DFT results

[PBEsol] Nb4C3N [Fmm2]: computed band gap = 0.0 eV